Computed values

α-quartz SiO2, (Zr_Si + Li_i) complex, q = 0, S = 1/2, approximately C2 symmetry by PBEsol on HSE06 geometries -> net spin magnetization summed over all Li sites 0.01 electrons, net spin magnetization summed over all O sites 0.36 electrons, net spin magnetization summed over all Si sites 0.04 electrons, net spin magnetization summed over all Zr sites 0.59 electrons
HfZrO4 (space group Pc), C on O's site next to Si on Hf's site, polar orthorhombic phase, Hf and Zr in alternate (001) planes, charge -1, spin 1/2, on the O site with 2 Hf and 2 Zr at a mean 2.19 Å, about C1 symmetry, nucleus: O with 1 Si at 1.68 Å and 2 Zr at 2.07 to 2.27 Å, 2.64 Å from the atom with the most spin by HSE06 (remark: this charge is never the stable one) -> a_iso(¹⁷O) -13.4 MHz, electron–nuclear dipolar coupling constant T for ¹⁷O (A∥ = A_iso + 2T) -4.81 MHz, oxygen-17 quadrupole coupling constant (QCC) 3.21 MHz, quadrupolar asymmetry parameter η_Q 0.82, net spin within the atom's Voronoi cell 0.031 electrons, s-orbital spin population in the atom's PAW sphere 0.002 electrons
hydroxylated (0001) surface of α-Al2O3 with a bridging OH density of 15.3 nm⁻², Hf atom (in H2HfO2; bonded to 2 O, and to 3 O of the surface) of the adsorbed product of the step O-H* + O-Hf(OH)3* → (O)2Hf(OH)2* + H2O (earlier: HfCl4 binds at O-H and loses Cl as HCl, then H2O replaces the grafted group's Cl with OH, releasing HCl (three times)), surface coverage 0.73 nm⁻² by r2SCAN+rVV10 (remark: the product may have lower forms) -> vertical distance above the highest heavy atom of the adsorbate-free surface 1.1 angstrom
baddeleyite-type HfO2, (Nb_Hf + Y_Hf) complex, charge -1, spin 1/2, about C1 symmetry, nucleus: Nb with 7 O at 2.00 to 2.26 Å, part of the defect and with the most spin by HSE06 -> net spin within the atom's Voronoi cell 0.766 electrons, s-orbital spin population in the atom's PAW sphere 0.005 electrons, integrated p spin density inside the atomic PAW sphere 0.007 electrons, d-orbital spin population in the atom's PAW sphere 0.749 electrons
4H-SiC (space group No. 186), Rh_i defect, 4H polytype, charge +1, spin 1, about C3v symmetry, nucleus: Si with 4 C at 1.88 to 1.89 Å, 3.78 Å from the atom with the most spin, mean of 3 alike by HSE06 (remark: the ground state is unsure) -> net spin within the atom's Voronoi cell 0.018 electrons, s-orbital spin population in the atom's PAW sphere 0.003 electrons, integrated p spin density inside the atomic PAW sphere 0.004 electrons, d-orbital spin population in the atom's PAW sphere 0.004 electrons
wurtzite AlN, (Be_Al + Sc_Al) complex, charge 0, spin 1/2, about C1 symmetry, nucleus: Al with 4 N at 1.86 to 1.89 Å, 1.89 Å from the atom with the most spin by HSE06 (remark: the isotropic part lacks core polarization) -> smallest-magnitude principal component of A(²⁷Al) -24.7 MHz, principal ²⁷Al hyperfine coupling of second-largest magnitude -27.5 MHz, principal ²⁷Al hyperfine coupling of largest magnitude -28.2 MHz
Ge on Si's site near the interface of SiO2 on Si(001) (model 3), z = 1.6 Å into a-SiO2 (z = 0 at interface 2), bonding neighbors: 4 O by HSE06 (remark: one site in one model; shallow levels aren't counted) -> stable charge state throughout the Si band gap 0.00 e
Ru(0001), with a quarter layer of O in hcp hollows (2×2), surface Ru atom (bonded to 9 Ru, and to Cl of the adsorbate; 1.2 Å below the adsorbate-free surface's top heavy atom; one of 2 alike) beside intact adsorbed AlMeCl2, coverage 0.99 per nm² by r2SCAN ΔSCF on r2SCAN+rVV10 geometries (remark: its lab check passed, but had no case like this) -> Ru 3d5/2 binding energy (referenced to the Fermi level, calibrated to one measured line) 279.60 eV, ΔE_B(Ru 3d5/2) relative to the substrate line -0.39 eV, ΔBE_initial(Ru 3d5/2) vs. substrate peak -0.34 eV, final-state relaxation term in BE(Ru 3d5/2) − BE(substrate Ru 3d5/2) -0.05 eV
bare tetragonal SrTiO3(001), TiO2-ended, ordered monolayer of the thiol C4H10S (R-SH → RS* + H*, R = butyl, H* on a surface anion), coverage 3.3 molecules nm⁻², 1 per surface cell by optB88-vdW on rev-vdW-DF2 geometries (remark: this kind of calculation missed its lab check; such changes were mostly too negative) -> work function shift ΔΦ on coating (vacuum-level step, excluding band bending) 0.27 eV
reaction Rh(Me-amd)(CO)2* + O* → Rh(CH3NC(CH3)NCH2)(CO)2* + OH* on Rh(111) precovered with 10.2 O per nm², 1.57 nm² cell, Me-amd: N,N'-dimethylacetamidinate by RPBE//rev-vdW-DF2 (remark: the barrier may be too high, as the path starts above the reactants' lowest state; the clean surface's cell may differ in width; it binds differently on the clean surface) -> transition-state destabilisation relative to the clean surface, both energies referenced to the gas (positive = less stable) 1.86 eV
wurtzite ZnO (space group No. 186), Os_Zn defect, charge +3, spin 1/2, about Cs symmetry, nucleus: O with 4 Zn at 1.93 to 1.99 Å, 3.94 Å from the atom with the most spin, mean of 2 alike by r2SCAN on HSE06 geometries -> oxygen-17 quadrupole coupling constant (QCC) -0.44 MHz, net spin within the atom's Voronoi cell 0.005 electrons
SiH2I2 on unpassivated In0.5Ga0.5As(110), molecular adsorbate, areal density 0.69 nm⁻² by r2SCAN+rVV10 (remark: the alloy is an ordered stand-in; at best metastable, as a reacted form is lower in r2SCAN+rVV10) -> minimum I-In distance between adsorbate I and surface In 3.26 angstrom, largest change in I-Si bond length on adsorption 0.037 angstrom, largest change in Si-H bond length on adsorption -0.002 angstrom
OC(O)CC(O)O(ads) → OC(O)CCO(ads) + O(ads) on the Ir(100) surface by harmonic transition-state theory on RPBE//rev-vdW-DF2 (remark: the saddle has no imaginary mode on a rigid slab) -> 200 °C forward rate constant, log10(k/s⁻¹) 6.3, 300 °C forward rate constant, log10(k/s⁻¹) 7.6, 400 °C forward rate constant, log10(k/s⁻¹) 8.6, log10(k_rev/s⁻¹) at 300 °C, per site at unit coverages 8.9
baddeleyite (ZrO2), (C_O + Mg_Zr) complex, charge 0, spin 1, on the O site with 3 Zr at a mean 2.09 Å, about C1 symmetry, nucleus: O with 3 Zr at 2.03 to 2.13 Å, 2.76 Å from the atom with the most spin by PBEsol on HSE06 geometries -> a_iso(¹⁷O) -6.25 MHz, electron–nuclear dipolar coupling constant T for ¹⁷O (A∥ = A_iso + 2T) -2.86 MHz, net spin within the atom's Voronoi cell 0.042 electrons
Ni (space group No. 225), [010] step on the (100) surface, obtained from the unreconstructed stepped (301) surface with single-layer steps and 5.2 Å terraces by r2SCAN+rVV10 on rescaled PBEsol geometries (remark: such dipoles came out smaller than the few measured ones) -> electric dipole moment of one repeat length of step (positive for work function change ΔΦ < 0) 0.238 D
intermediate of the gas-phase ligand exchange Rh(acac)(cod) + AlH(CH3)2 → RhH(cod) + Al(acac)(CH3)2, singlet, with both the old and the new bonds; acac: acetylacetonate, cod: 1,5-cyclooctadiene by ωB97M-V//ωB97X-D3(BJ) (remark: not checked against measurements) -> relative enthalpy ΔH at 298 K (isolated reactants taken as zero) -143.3 kJ/mol